Co1 Mo1 Ru5 W1 (Amm2), Pd on the Co site (Pd_Co), 1/4 substitution | DFT (PBEsol) | density of states within about 0.4 eV of the Fermi level 0.852 states/eV per atom
Bi4 Rh1 (C2/m) | DFT (r2SCAN) | density of states within about 0.4 eV of the Fermi level 0.511 states/eV per atom
Mo1 S8 Ti1 W2 (Pmm2), neutral S-site vacancy (V_S) (next to 2 Ti and 1 W), 24-atom host supercell | HSE06+D3(BJ) (remark: doubtful: the average over energy may be far from the value at the Fermi level itself, and can even change the other way) | density of states within about 0.4 eV of the Fermi level 0.090 states/eV per atom
Cu3 Ga1 Mg2 (P6_3/mmc) | MS0 | density of states within about 0.4 eV of the Fermi level 0.268 states/eV per atom
Mg2 Pd9 Ta1 (P4/mmm), neutral interstitial N atom (N_i), 24-atom host supercell | r2SCAN+SOC | density of states within about 0.4 eV of the Fermi level 0.530 states/eV per atom
Au11 Cu1 Sr1 (P-1), neutral interstitial H atom (H_i), 26-atom host supercell | DFT (LDA) | density of states within about 0.4 eV of the Fermi level 0.256 states/eV per atom
Al1 C3 Ti4 (P6_3/mmc), Ni on the Al site (Ni_Al), x_Ni = 25% | r2SCAN+rVV10 | density of states within about 0.4 eV of the Fermi level 0.296 states/eV per atom
Nb3Se4 (P63/m), La substituting for Nb, 1 in 12 | N12 | density of states within about 0.4 eV of the Fermi level 0.437 states/eV per atom
Ti3Co4Cu (R-3m), Pt substituting for Co (next to 6 Co, 3 Cu and 5 Ti), 1 in 16 | DFT (PBEsol) | density of states within about 0.4 eV of the Fermi level 0.780 states/eV per atom | spin polarisation near the Fermi level 9.65 % | net spin moment of the cell 2.514 μB | largest spin moment on one atom 0.323 μB
Pd9 Sb2 Ta1 (P4/mmm), Zn on the Pd site (Zn_Pd) (site 1 of 4), x_Zn = 5.56% | DFT (LDA) | density of states within about 0.4 eV of the Fermi level 0.640 states/eV per atom
Mg1 Pd4 Si3 Sr2 (P-4m2) | hybrid DFT (HSE06) | density of states within about 0.4 eV of the Fermi level 0.418 states/eV per atom
Ca1 O4 Rh3 (Pm-3n), neutral O-site vacancy (V_O), 32-atom host supercell | DFT (r2SCAN) (remark: doubtful: the average over energy may be far from the value at the Fermi level itself, and can even change the other way) | density of states within about 0.4 eV of the Fermi level 0.790 states/eV per atom
Ir2Ni8Zn (C2/m) | HSE03 | density of states within about 0.4 eV of the Fermi level 0.870 states/eV per atom
K3 O4 Pt2 (Cmcm) | BEEF-vdW | density of states within about 0.4 eV of the Fermi level 0.509 states/eV per atom
Ag1 Al2 Cu4 Ni1 (R3m), neutral Al-on-Ag antisite (Al_Ag), 32-atom host supercell | DFT (r2SCAN) | density of states within about 0.4 eV of the Fermi level 0.299 states/eV per atom
Ba1 Nb4 O6 (Cmmm), C on the O site (C_O) (4-fold site), 1/18 substitution | DFT (r2SCAN) | density of states within about 0.4 eV of the Fermi level 0.282 states/eV per atom
Fe1 Rh1 Ta1 Zn1 (F-43m), W on the Ta site (W_Ta), 1/8 substitution | DFT (r2SCAN) | density of states within about 0.4 eV of the Fermi level 0.436 states/eV per atom
Hf2 Sb3 Sn1 (P-4m2) | HSE12s | density of states within about 0.4 eV of the Fermi level 0.304 states/eV per atom
La2 Te5 (Cmcm), neutral La self-interstitial (La_i), 28-atom host supercell | r2SCAN+SOC (remark: doubtful: the cell, or its vacuum, may be too small for this result) | density of states within about 0.4 eV of the Fermi level 0.262 states/eV per atom
In1 Sb2 Ti6 (P-62m) | optB88-vdW | density of states within about 0.4 eV of the Fermi level 0.838 states/eV per atom
Co5 Ir1 Ni1 (I4mm), Au on the Ir site (Au_Ir), 1/5 substitution | DFT (r2SCAN) | density of states within about 0.4 eV of the Fermi level 0.908 states/eV per atom | spin polarisation near the Fermi level -56.87 % | net spin moment of the cell 52.76 μB | largest spin moment on one atom 2.011 μB
Au1 Si1 V6 (Pm-3), neutral vanadium-on-Si antisite, 32-atom host supercell | DFT (PBEsol) | density of states within about 0.4 eV of the Fermi level 1.217 states/eV per atom | net spin moment of the cell 0.000 μB | largest spin moment on one atom 0.000 μB
inverse Heusler Fe2CoGe | r2SCAN+rVV10 | density of states within about 0.4 eV of the Fermi level 0.621 states/eV per atom | spin polarisation near the Fermi level -32.95 % | largest spin moment on one atom 2.851 μB
Hf1 Si1 Ta1 (Ima2) | N12 | density of states within about 0.4 eV of the Fermi level 0.507 states/eV per atom